Calculated properties

Formula	System	Theory	Remark	Result
amorphous HfO₂ with 6.7×10¹⁴ OH/cm²	reaction Hf(NMe2)4 → HfC8H24N4(H)* (in which the surface's O-H bond parts, with what it took from the surface in brackets; Hf(NMe2)4 = tetrakis(dimethylamido)hafnium) at a full inhibitor layer of trimethoxy(propyl)silane (bound by Si(nPr)(OMe)3 + H* → SiC5H13O2* + CH4O; 2.5 per nm²), A = 1.19 nm² per cell	rev-vdW-DF2//r2SCAN+rVV10	not checked against measurements; an unconfirmed saddle; one patch of a glass that a learned potential made	transition-state energy (relative to the separated reactants) 0.70 eV; activation barrier (from the adsorbed state) 1.28 eV; shift of the transition-state energy by the inhibitor (inhibited less uninhibited surface, each at its best site) 2.57 eV
amorphous SiO2 with 4.1 OH per nm²	reaction O-H* + HfCp(OMe)3 → O-Hf(OMe)3* + CpH (HfCp(OMe)3 = (cyclopentadienyl)trimethoxohafnium), 1.45 nm² cell, gas at 10 Pa	transition-state theory on r2SCAN+rVV10	this method missed its lab check on sticking probabilities; one patch of a glass that a learned potential made; the adsorbed and transition states count from slightly different forms of the surface; the reference surface relaxed to a lower form; the slab has a lower form; with estimated vibrations	log10 of the prefactor of the reaction from the adsorbed state in s⁻¹ (250 °C) 12.6; log10 of the rate constant of the reaction from the adsorbed state in s⁻¹ (250 °C) 2.8
4H-SiC with SiO₂ films on its polar faces	Si atom (bonded to 3 C at 1.80 to 1.81 Å; 2.4 Å from the defect's centre; 6.1 Å into the 4H-SiC from the interface at the Si face (0001) of 4H-SiC) at a C vacancy with 3 N in place of 3 Si beside it (charge +3; 3.7 Å into the 4H-SiC from the interface at the Si face (0001) of 4H-SiC) in a stack	PBEsol ΔSCF on HSE06 geometries	atoms' shifts narrowly missed their lab check; one small model of the interface; includes a wider rearrangement of the stack; atoms move off their sites; the frozen core made Si's shifts 12% too large in test molecules	core-level Si 2p binding-energy shift (relative to the same atom without the defect) 0.79 eV; initial-state part of the Si 2p shift (relative to the same atom without the defect) 1.55 eV; final-state (screening) part of the Si 2p shift (relative to the same atom without the defect) -0.76 eV
gas-phase dissociative electron attachment e⁻ + HfF2(NMe2)2 → HfF(NMe2)2⁻ + F	-	B2GP-PLYP-D3(BJ)//ωB97X-D3(BJ)	not checked against measurements	thermochemical threshold energy at 0 K 6.57 eV
gas-phase reaction ZrBr(OMe)3 → Zr(OMe)3 + Br	-	CCSD(T)//PBE0-D3(BJ)	not checked against measurements	bond dissociation enthalpy at 298 K 436.3 kJ/mol
amorphous 1:1:2 indium-gallium-zinc oxide	Zn atom (bonded to 4 O; 2.47 Å from the defect) at an O vacancy holding two H (charge +2; as one H on metal and a hydroxyl; the missing O was bonded to 1 In and 3 Zn; nearest metals Zn at 2.0 Å, Zn at 2.0 Å, In at 2.1 Å, Zn at 2.4 Å and Zn at 3.6 Å)	LAK on r2SCAN geometries	such values missed their lab check; a learned potential made the glass	quadrupole coupling C_Q of ⁶⁷Zn -11.0 MHz
Rh(CH2CHCH2)3 adsorbed on Rh(111) precovered with 10.2 O per nm²	1.57 nm² cell	rev-vdW-DF2	this method missed its lab check on clean surfaces	adsorption energy (negative if bound) -1.32 eV
Ge-H bond breaking on germanium with H2O as the attacking species (GeH(GeH₃)₂-H cluster, aq.)	direct mechanism in pure water, no adduct, 6 extra explicit H2O	r2SCAN-D4/SMD//B3LYP-D4	this method missed its lab check; the change with temperature is unreliable; ωB97M-V's barriers for Ge and SiGe are far above those from measured etch rates	log10 of the Eyring rate per bond in s⁻¹ (80 °C, in pure water) -14.6; log10 of the Eyring rate per bond in s⁻¹ (160 °C, in pure water) -11.1